Task: estimate the B3LYP-D4/C-PCM result for the second transition state for Sc–O bond cleavage in ScCl2(H2O)-OSc(OH)2(H2O) (Sc2O3 cluster model) by H3PO4 in aqueous solution (3 further explicit waters, etchant at 1 mol/L, a path on which the metal first binds the new group; at this point: H transfer).
Answer: Sc–O(leaving group) distance 2.310 Å and absolute value of the imaginary frequency 356 cm^-1

Q: What does B3LYP-D4/C-PCM give for the reaction intermediate for cleavage of the Sc–O bond in Sc(OH)2(H2O)-OSc(OH)2(H2O) (Sc2O3 cluster model) by HF in aqueous solution (3 further explicit waters, etchant at 1 mol/L, a path on which the metal first binds the new group; at this point: with the bond whole and a new group other than water on the metal)?
A: The Sc–O(leaving group) distance is 2.081 Å, the new Sc–F bond length is 1.954 Å and the angle between the newly formed bond and the leaving-group bond is 96 °.